DFT results

Task: estimate the DFT-PBE result for ZnPb (110) in Pm-3m (12.9-Å-thick slab).
Answer: density of states within about 0.2 eV of the Fermi energy 0.536 states/eV per atom

Q: What does PET-OMat-S (machine-learned potential) give for PtNiCu2 in Cm?
A: The K_0 is 179 GPa.

Task: estimate the DFT-PBEsol result for SrCuNiAs2 (100) in I-4m2 (4.1-Å-thick slab).
Answer: γ_surf 0.88 J m⁻²

Q: What does GW (G0W0 from PBE) give for Tl3AsSe2S in Cm?
A: The calculated bandgap energy is 1.47 eV.